DFT results

reconstruction of the clean β-phase Si3N4 (0001) face, decorated with 4.0 hydrogen adatoms per nm², surface unit cell of 1.50 nm² by r2SCAN+rVV10 (remark: from a provisional projection) => avg. ICOHP (N–Si back bonds, intact), before modification, surface N binding 1 added H -10.50 eV, ⟨ICOHP⟩ of intact N–Si backbonds, after modification, surface N with 1 added H -8.22 eV